First-principles data

According to DFT-r2SCAN, Cu(Ga) in luzonite Ga3AlAs4 (space group P-43m) (ordered phase of the alloy) has a distance from the Cu atom to its nearest neighbour, As (charge -1) of 2.39 Å, a displacement of the Cu atom from the lattice site (charge -1) of 0.02 Å, a distance from the Cu atom to its nearest neighbour, As (charge -2) of 2.36 Å and a displacement of the Cu atom from the lattice site (charge -2) of 0.00 Å.